RPBE gives Nb-doped Σ5 (001) twist grain boundary in bcc Mo (Γ = 1/0.99 atoms/nm²) (remark: the same calculation in r2SCAN missed its lab check) a min E_seg vs. substitutional solute in bulk Mo (E_seg < 0: segregation favored) of -0.12 eV.